Simulation summary

parawollastonite (CaSiO3), O_i by DD-RSH-CAM => (+2/+1) double donor level above the valence band 1.91 eV, (+2/+1) double donor level below the conduction band 7.21 eV, (+1/0) donor level above the valence band 3.03 eV, donor ionization energy (+1/0) 6.09 eV, acceptor ionization energy (0/-1) 4.92 eV, (0/-1) acceptor level below the conduction band 4.20 eV
hafnium zirconium oxide HfZrO4 (Pc), Si_Hf-Va_Hf, chemically ordered alloy by HSE (remark: the host may rearrange around Si_Hf–v_Hf(-1); Si_Hf–v_Hf(-4) may not be converged) => (-1/-4) transition level above the valence band 1.82 eV, (-1/-4) transition level below the conduction band 3.76 eV
rutile TiO2 (P42/mnm), Fe on Ti's site by r2SCAN with HSE06 band edges (remark: further charges may be stable) => (+4/+1) transition level above the valence band 0.02 eV, (+4/+1) transition level below the conduction band 3.36 eV, (+1/0) donor level above the valence band 0.98 eV, donor ionization energy (+1/0) 2.41 eV, acceptor ionization energy (0/-1) 1.12 eV, (0/-1) acceptor level below the conduction band 2.27 eV
Ag3NbSe2S2 (Cmm2), W_Nb by HSE => (+1/0) donor level above the valence band 1.04 eV, donor ionization energy (+1/0) 1.24 eV, acceptor ionization energy (0/-1) 2.19 eV, (0/-1) acceptor level below the conduction band 0.09 eV
Ba(BF4)2 (C2/m), B vacancy by HSE => (+1/0) donor level above the valence band 2.68 eV, donor ionization energy (+1/0) 7.94 eV, acceptor ionization energy (0/-1) 3.59 eV, (0/-1) acceptor level below the conduction band 7.03 eV, (-1/-2) double acceptor level above the valence band 3.99 eV, (-1/-2) double acceptor level below the conduction band 6.63 eV
barium platinum phosphide BaPt2P3 (P21/c), C_P, 4e (0.46, 0.15, 0.17) by r2SCAN with HSE06 band edges (remark: further charges may be stable) => (+1/-1) transition level above the valence band 0.34 eV, (+1/-1) transition level below the conduction band 0.13 eV
monoclinic HfO2 (P21/c), Nb on Hf's site next to Y on Hf's site by PBE0 => (+1/0) donor level above the valence band 0.66 eV, acceptor ionization energy (0/-1) 4.40 eV, (-1/-2) double acceptor level above the valence band 5.15 eV
Cd2Sn2SbP3 (C2), C_Sb by HSE => acceptor ionization energy (0/-1) 0.03 eV, (0/-1) acceptor level below the conduction band 0.78 eV
gold niobium telluride Au3NbTe4 (P-43m), Co_Nb by DD-RSH-CAM (remark: further charges may be stable) => (-1/-3) transition level above the valence band 0.45 eV, (-1/-3) transition level below the conduction band 1.21 eV
Li2Ba2SbAs (P-6m2), Va_Sb by HSE (remark: further charges may be stable) => (+2/+1) double donor level above the valence band 0.42 eV, (+2/+1) double donor level below the conduction band 0.92 eV, (+1/0) donor level above the valence band 1.33 eV, donor ionization energy (+1/0) 0.01 eV
beta-Ga2O3 (C2/m), C on O's site next to interstitial Ga by r²SCAN (remark: C_O–Ga_i(+7) may not be converged; C_O–Ga_i(+6) may not be converged) => (+7/+6) transition level above the valence band 0.58 eV
cadmium zinc sulfide Cd4ZnS5 (R3m), S_Cd, 3a position with (x, y, z) = (0, 0, 0.2) by HSE => (+2/+1) double donor level above the valence band 0.11 eV, (+2/+1) double donor level below the conduction band 2.09 eV, (+1/0) donor level above the valence band 0.72 eV, donor ionization energy (+1/0) 1.47 eV, acceptor ionization energy (0/-1) 1.82 eV, (0/-1) acceptor level below the conduction band 0.38 eV
calcium indium oxide CaIn2O4 (Fd-3m), Cl_O by HSE => (+1/0) donor level above the valence band 3.51 eV, donor ionization energy (+1/0) 0.05 eV
Ba3(AsO4)2 (R-3m), Gd on Ba's site, site 3a at 0 0 0 by HSE (remark: 4f levels left out) => (+1/-1) transition level above the valence band 4.35 eV, (+1/-1) transition level below the conduction band 1.93 eV
baddeleyite (ZrO2), Al_Zr-Mg_Zr by r²SCAN (remark: the host may rearrange around Al_Zr–Mg_Zr(+2); the host may rearrange around Al_Zr–Mg_Zr(+1)) => (+2/+1) double donor level above the valence band -0.29 eV
zinc indium gallium oxide ZnInGaO4 (R3m), Ag_Zn by HSE => (+2/+1) double donor level above the valence band 0.01 eV, (+2/+1) double donor level below the conduction band 3.02 eV, (+1/0) donor level above the valence band 0.98 eV, donor ionization energy (+1/0) 2.05 eV, acceptor ionization energy (0/-1) 2.13 eV, (0/-1) acceptor level below the conduction band 0.90 eV